DFT results

r2SCAN with HSE06 band edges + a polaron self-interaction correction predicts that a magnesium-for-hafnium substitution in ordered Hf0.5Zr0.5O2 in P-1 (ordered alloy, under the most favorable growth conditions for the defect, Δμ_Mg = -4.85 eV and Δμ_Hf = -9.21 eV relative to the elemental phases) (remark: not checked against measurements) has a ΔEf(q = -1) with the Fermi energy at the VBM of 4.46 eV.
r2SCAN with HSE06 band edges predicts that Mo on Zr's site in ZrO2 in P42/nmc (in the growth that favours it most, with chemical potentials relative to the elements of 0 eV for Mo and -4.82 eV for Zr) (remark: not checked against measurements) has a ΔEf(q = +2) with the Fermi energy at the VBM of -5.20 eV, a ΔEf(q = +1) with the Fermi energy at the VBM of -2.32 eV, a ΔEf(q = 0) with the Fermi energy at the VBM of 0.83 eV, a ΔEf(q = -1) with the Fermi energy at the VBM of 5.93 eV, a ΔEf(q = -2) with the Fermi energy at the VBM of 11.19 eV and a formation energy ΔEf with the Fermi level at the center of the bandgap of 0.50 eV.
r2SCAN with HSE06 band edges gives a bismuth-for-silicon substitution in 4H-carborundum (Wyckoff site 2b, coordination number 4 with C ligands, mean distance 1.89 Å, optimal growth conditions for this dopant, elemental-referenced chemical potentials 0 eV (Bi) and -0.59 eV (Si)) (remark: a lower state may be missing; not converged with the cell's size; not checked against measurements) a ΔEf(q = +1) with the Fermi energy at the VBM of 3.38 eV, a ΔEf(q = -1) with the Fermi energy at the VBM of 9.88 eV and a formation energy ΔEf with the Fermi level at the center of the bandgap of 4.95 eV.
r2SCAN with HSE06 band edges predicts that a sulfur-for-oxygen substitution in polar orthorhombic hafnium(IV) oxide in Pca21 (occupying 4a, 3 Hf + 1 O coordination at an average 2.21 Å, most favourable growth limit (S at 0 eV, O at -2.93 eV relative to the elements)) (remark: not checked against measurements) has a ΔEf(q = +3) with the Fermi energy at the VBM of -1.83 eV, a ΔEf(q = +2) with the Fermi energy at the VBM of -1.37 eV, a ΔEf(q = +1) with the Fermi energy at the VBM of 0.73 eV, a ΔEf(q = 0) with the Fermi energy at the VBM of 2.31 eV and a formation energy ΔEf with the Fermi level at the center of the bandgap of 2.31 eV.